Computed values

1. Ge3Sb2Se2STe3 (Cm): DFT (PBEsol) (remark: doubtful: the cell and its end members may not have kept one structure) E_mix (ref. Ge3Sb2Se3Te3 and Ge3Sb2S3Te3, both Cm) 7.015 meV per atom